{"compound": "Rb2AuI (rubidium gold iodide)", "space_group": "Cmcm", "method": "r²SCAN+SOC", "hole mass (harmonic mean over directions) [m_e]": 1.216}